First-principles data

## Zr5C4N [R-3m, no. 166], (10-11) facet, half a plane of Zr termination above N and, on the other side, half a plane of Zr termination above C, Zr, C, Zr, C, Zr and C
r2SCAN results
mean surface energy: 3.31 J/m²
mean tensile surface stress averaged over directions: -0.7 N/m